W on Hf's site next to a vacancy of O in HfZrO4 (space group Pc) (polar orthorhombic phase, Hf and Zr in alternate (001) planes, charge -1, spin 1/2, on the O site with 1 Hf and 2 Zr at a mean 2.11 Å, about C1 symmetry) was studied in DD-PBE0 on HSE06 geometries (remark: this charge is never the stable one; the ground state is unsure), where its net spin on all the Hf atoms equals 0.01 electrons, its net spin on all the O atoms equals 0.19 electrons, its net spin on all the W atoms equals 0.81 electrons and its net spin on all the Zr atoms equals -0.01 electrons.
Within PBEsol on HSE06 geometries, W_Hf in ferroelectric orthorhombic HfO₂ (charge +1, spin 1/2, about C1 symmetry) (remark: the electron may be partly the host's own) is found to have a net spin on all the Hf atoms of 0.06 electrons, a net spin on all the O atoms of 0.25 electrons and a net spin on all the W atoms of 0.69 electrons.